r²SCAN+rVV10 run on SrPd2(100) [Fd-3m] with a Pd(100) [Fm-3m] overlayer, lattice match 2 finished: work of separation per unit area = 3.07 J/m², shortest film–substrate distance = 2.72 Å, work function difference (Pd minus SrPd2) = 1.31 eV
r²SCAN+rVV10 run on NdMg2(111) [Fd-3m] with an Al(111) [Fm-3m] overlayer finished: work of separation per unit area = 2.05 J/m², shortest film–substrate distance = 2.80 Å, work function difference (Al minus NdMg2) = 0.831 eV
r²SCAN+rVV10 run on MgTe2(110) [Pa-3] with a Cu2SiS3(010) [Cc] overlayer finished: work of separation per unit area = 0.399 J/m², shortest film–substrate distance = 2.51 Å, interfacial dipole energy = 0.310 eV
r²SCAN+rVV10 run on Si(110) [Fd-3m] with a ZnF2(110) [P42/mnm] overlayer finished: work of separation per unit area = 1.43 J/m², shortest film–substrate distance = 1.71 Å, interfacial dipole energy = 0.434 eV
r²SCAN+rVV10 run on MoO2(001) [P42/mnm] with a Fe2B(001) [I4/mcm] overlayer finished: work of separation per unit area = 3.03 J/m², shortest film–substrate distance = 1.39 Å, work function difference (Fe2B minus MoO2) = 1.06 eV
r²SCAN+rVV10 run on NiGe(001) [Pnma] with a NdHg(100) [Pm-3m] overlayer finished: work of separation per unit area = 3.09 J/m², shortest film–substrate distance = 2.71 Å, work function difference (NdHg minus NiGe) = -1.34 eV
r²SCAN+rVV10 run on P-3m1 HfS2(0001) on P21/c La2SiO5(10-1) finished: work of separation per unit area = 0.331 J/m², shortest film–substrate distance = 2.89 Å, interfacial dipole energy = 0.0283 eV
r²SCAN+rVV10 run on Hf(0001) [P63/mmc] with a TaO2(100) [P42/mnm] overlayer finished: work of separation per unit area = 3.32 J/m², shortest film–substrate distance = 1.97 Å, work function difference (TaO2 minus Hf) = 0.237 eV
r²SCAN+rVV10 run on LiGa(111) [Fd-3m] with a PtSe2(0001) [P-3m1] overlayer finished: work of separation per unit area = 0.814 J/m², shortest film–substrate distance = 2.43 Å, work function difference (PtSe2 minus LiGa) = 1.82 eV
r²SCAN+rVV10 run on CoSi(100) [P213] with a Bi4Se3(0001) [R-3m] overlayer finished: work of separation per unit area = 1.01 J/m², shortest film–substrate distance = 2.55 Å, work function difference (Bi4Se3 minus CoSi) = -0.173 eV
r²SCAN+rVV10 run on GaAs(110) [F-43m] with an AgAuF4(110) [I4/mcm] overlayer finished: work of separation per unit area = 0.725 J/m², shortest film–substrate distance = 2.06 Å, interfacial dipole energy = -0.00142 eV
r²SCAN+rVV10 run on I4/mmm La2BiO2(101) on Pmmn Ag3Sn(001), fit 2 finished: work of separation per unit area = 1.02 J/m², shortest film–substrate distance = 2.22 Å, work function difference (La2BiO2 minus Ag3Sn) = -1.96 eV
r²SCAN+rVV10 run on SiGe(110) [F-43m] with a CrN(100) [Fm-3m] overlayer finished: work of separation per unit area = 1.29 J/m², shortest film–substrate distance = 2.49 Å, interfacial dipole energy = -1.09 eV
r²SCAN+rVV10 run on MnPd(001) [P4/mmm] with an In(101) [I4/mmm] overlayer, lattice match 2 finished: work of separation per unit area = 2.66 J/m², shortest film–substrate distance = 2.69 Å, work function difference (In minus MnPd) = -0.597 eV
r²SCAN+rVV10 run on Si(110) [Fd-3m] with a Bi2Te3(0001) [R-3m] overlayer, lattice match 2 finished: work of separation per unit area = 0.727 J/m², shortest film–substrate distance = 2.51 Å, interfacial dipole energy = 0.182 eV
r²SCAN+rVV10 run on Xe(111) [Fm-3m] with a Mg2Si(111) [Fm-3m] overlayer finished: work of separation per unit area = 0.161 J/m², shortest film–substrate distance = 3.43 Å, interfacial dipole energy = 0.801 eV
r²SCAN+rVV10 run on ThCl4(001) [I41/amd] with a NbN(100) [Fm-3m] overlayer (remark: this method failed a lab check: work of separation) finished: work of separation per unit area = 0.842 J/m²
r²SCAN+rVV10 run on MgWO4(110) [P2/c] with a Ca2ZnN2(001) [I4/mmm] overlayer finished: work of separation per unit area = 0.809 J/m², shortest film–substrate distance = 2.05 Å, interfacial dipole energy = -2.07 eV
r²SCAN+rVV10 run on Mg(0001) [P63/mmc] with a FePt(101) [P4/mmm] overlayer finished: work of separation per unit area = 2.72 J/m², shortest film–substrate distance = 2.54 Å, work function difference (FePt minus Mg) = 0.955 eV
r²SCAN+rVV10 run on R-3 Pd20Te7(01-12) on Cmcm LaRh(010) finished: work of separation per unit area = 2.38 J/m², shortest film–substrate distance = 2.65 Å, work function difference (Pd20Te7 minus LaRh) = 1.94 eV
r²SCAN+rVV10 run on BaSe(100) [Fm-3m] with a MgSc2S4(100) [Fd-3m] overlayer finished: work of separation per unit area = 0.451 J/m², shortest film–substrate distance = 2.57 Å, interfacial dipole energy = 1.62 eV
r²SCAN+rVV10 run on Cmcm Sr3Sn2O7(100) on Fd-3m ZnGa2O4(100) finished: work of separation per unit area = 1.68 J/m², shortest film–substrate distance = 1.83 Å, interfacial dipole energy = -1.95 eV
r²SCAN+rVV10 run on SrO(100) [Fm-3m] with a B(10-11) [R-3m] overlayer finished: work of separation per unit area = 1.77 J/m², shortest film–substrate distance = 1.46 Å, interfacial dipole energy = 4.63 eV
r²SCAN+rVV10 run on CuZn(110) on a polar orthorhombic hafnia-type HfO2(210) substrate (remark: this method failed a lab check: a work of adhesion's change between two substrates) finished: interface separation energy = 1.12 J/m², adhesion energy Wad (capped at twice the metal's surface energy) = 1.12 J/m², wetting angle = 108 degrees